Computed values

Q: What does HSE06 give for a complex of a substitutional Te impurity at the P site and a Ga-site vacancy in GaP (charge +1, spin 3/2, about C3v symmetry, nucleus: P with 4 Ga at 2.36 Å, 3.79 Å from the atom with the most spin, mean of 6 alike) (remark: the ground state is unsure; the isotropic part lacks core polarization)?
A: The ³¹P A-tensor principal component of least magnitude is 4.36 MHz, the ³¹P principal hyperfine coupling constant (intermediate in magnitude) is 4.66 MHz and the strongest principal phosphorus-31 hyperfine coupling is 23.4 MHz.